rutile TiO2 with 1 B for Ti and 1 interstitial H in 16 formula units, lowest arrangement found, stress-free, space group P1, the ideal rutile cell's axes a ≤ b by DFT-LDA (remark: not checked against measurements; the rutile cell can't hold a distortion that may lower it; the cell is polar, so this may be a frozen ferroelectric's response; undoped rutile TiO2 comes out much too soft; includes local shifts around the defects) -> ionic polarization calculated from formal charges 20.2 μC cm⁻²
regular Si-O bond near the interface of an orthorhombic Hf0.5Zr0.5O2(100) film on amorphous SiO2, 0.6 Å into the amorphous SiO2 from interface 1, total charge 0, reaction: among the atoms of Si-O + NH3, a step that breaks Hf-O, Hf-O and N-H and forms Hf-O and O-H by r²SCAN+rVV10 + transition-state theory with a kT/h prefactor (remark: one path at one site in one model; a more direct path may be much lower; not checked against measurements) -> log10(kf/s⁻¹) with zero-point energy correction at 125 °C -20.7, log10(kf/s⁻¹) with zero-point energy correction at 400 °C -6.7, log10 of the reverse-reaction rate per second with zero-point vibrational energy correction, 125 °C 10.1, log10 of the reverse-reaction rate per second with zero-point vibrational energy correction, 400 °C 11.5
second intermediate in the NH2O⁻-mediated aqueous cleavage of the Si-Si bond of the silicon model cluster SiH(OH)2-SiH3, 3 further explicit waters, etchant at 1 mol/L, associative path; at this point: with the bond broken and a new group on the center by B3LYP-D4/C-PCM -> Si(central)–Si(leaving) bond length 5.255 Å
Si2CN4 (silicon carbodiimide nitride) in Aea2, Cu substitutional on C by HSE06 hybrid DFT -> Cu–N nearest-neighbour bond length for charge -3 1.86 Å, off-center displacement of Cu (charge state -3) 0.80 Å
amorphous In-Ga oxide (In:Ga = 2:1), O atom (bonded to 3 In and 1 Ga at 1.89 to 2.44 Å), defect-free, quenched sample 7 by r2SCAN meta-GGA (remark: such values missed their lab check; a learned potential made the glass; the sign means little, as η is near 1) -> oxygen-17 quadrupolar coupling C_Q -2.31 MHz, η (EFG) 0.94
SiMe3Cl adsorbed on α-cristobalite SiO2(101) with 4.9 Si-H per nm², non-dissociative adsorption, θ = 0.61 nm⁻² by r²SCAN+rVV10 (remark: not checked against measurements) -> energy of adsorption, negative when adsorption is favorable -0.34 eV
mixed-dimer (2×4) reconstruction of clean GaP(001), reaction CBr4(g) → CBr3* + Br* (dissociative adsorption; CBr3 goes to the P atom and Br to the Ga atom) at the two atoms of one dimer (bare Ga and bare P), periodic surface cell, 2.36 nm² by r²SCAN+rVV10 -> zero-point vibrational contribution to ΔE_ads in the pre-reaction state 0.00 eV, zero-point vibrational contribution to the energy of reaction, with the separated reactants as the zero of energy and the product as the final state 0.02 eV
otherwise H-covered Si(110), reaction Si(SiH3)4(g) → Si(SiH3)3* + SiH3* (dissociative adsorption) at two bonded surface atoms (bare Si and bare Si), 1.25 nm² cell by RPBE//r²SCAN+rVV10 (remark: r2SCAN+rVV10 missed its lab check on barriers) -> Ea (from the adsorbed state) 0.83 eV, ETS relative to the separated reactants 1.20 eV, ΔE‡_rev 1.81 eV, effective barrier (largest climb from any state to a later one along the reaction path) 1.20 eV